[PBE] Ti2HfCN2 [Immm], at 12 GPa: DOS near E_F (about ±0.2 eV) = 0.320 states/eV per atom
[PBEsol] AuIrLa2Si2 [Imm2, no. 44], uniaxially strained by -3% along [100]: DOS near E_F (about ±0.2 eV) = 0.703 states/eV per atom, strain energy = 5.984 meV per atom, σ (uniaxial, tension positive) = -2.978 GPa